{"compound": "monoclinic NbSe₃ (niobium selenide)", "space_group": "P2₁/m", "method": "HSE06+D3", "isotropic shear modulus [GPa]": 38.9, "E_iso [GPa]": 96.1, "polycrystalline Poisson's ratio ν": 0.234, "second-order elastic constant C11 [GPa]": 84.9, "second-order elastic constant C12 [GPa]": 23.7, "second-order elastic constant C13 [GPa]": 34.5, "observed": "Young's modulus 250 GPa (298 K, along chain axis, vibrating reed)"}